Computed values

crystal & symmetry & system & functional & remark & result \\
\hline
Al$_3$P$_2$As & #9 & - & PBEsol & - & calculated density 2.842 g/cm^3; mean NN distance 2.382 Å; lattice parameter a 6.780 Å; lattice parameter b 11.75 Å; lattice parameter c 6.779 Å; conventional unit cell angle β 109.4 deg \\
Ti$_3$W$_3$Al$_2$C$_4$ & #156 & - & PET-OMat-S (machine-learned potential) & without LO-TO splitting & highest phonon wavenumber at q = 0 (without LO–TO splitting) 656 cm^-1 \\
TaSiC$_2$ & #160 & - & PET-OMat-S (machine-learned potential) & - & formation enthalpy 0.06 eV atom⁻¹ \\
erbium niobium oxide ErNbO4 & I-4m2, no. 119 & under biaxial strain of -2% in the (001) plane & PBEsol & - & mean atomic volume 14.2 Å³ per atom \\
Li$_2$EuNb$_2$O$_7$ & #63 & - & PBE+U & - & formation enthalpy -3.02 eV atom⁻¹ \\
Sc$_6$InAlN$_8$ & #47 & -0.75% axial strain in the [100] direction & PBE & - & longest Al bond length in the first coordination shell 2.190 Å; average transverse strain 0.159 % \\
BiCl$_3$ & - & atomically thin sheet & PBEsol & - & conduction-band effective mass 0.74 m₀ \\
beta-NiZn & #221 & with the lattice vectors of NiMn & PBEsol & - & mean NN distance 2.486 Å; mean distance between the zinc site and the 8 closest atoms 2.486 Å \\